Calculated properties

When orthorhombic Au₂U in Cmmm, #65 (+1% biaxial strain in the (001) plane) is calculated with HSE06 hybrid DFT, the net magnetic moment is 0.00 μB per atom.